Simulation summary

## Ni$_{2}$CuI$_{6}$ in C2/m, no. 12, free-standing 2D crystal, 2L
PBE+D3(BJ) results
remark: not the ground state
energy of cleavage: 0.3 J/m^2

## 3R-MoS$_{2}$, free-standing 2D crystal, layer count 1
PET-OMat-S+D3(BJ) (machine-learned potential) results
energy of cleavage: 0.5 J/m^2

## alpha-SnSe in Pnma, sheet, 2 layers
rev-vdW-DF2 results
energy of cleavage: 0.5 J/m^2

## SnPbI$_{4}$ in P2/m, no. 10, free-standing 2D crystal, layer count 1
PET-OMat-S+D3(BJ) (machine-learned potential) results
energy of cleavage: 0.2 J/m^2

## GaS in R3m, no. 160, free-standing 2D crystal, layer count 1
PBE+D3(BJ) results
energy of cleavage: 0.3 J/m^2

## Mo$_{2}$WS$_{6}$ in Cm, no. 8, free-standing 2D crystal, 2L
PBE+D3(BJ) results
energy of cleavage: 0.6 J/m^2

## ZrSSe in P3m1, no. 156, free-standing 2D crystal, 3L
PBE+D3(BJ) results
energy of cleavage: 0.5 J/m^2

## BiSbSe$_{2}$Te in R3m, no. 160, free-standing 2D crystal, layer count 1
PET-OMat-S+D3(BJ) (machine-learned potential) results
energy of cleavage: 0.4 J/m^2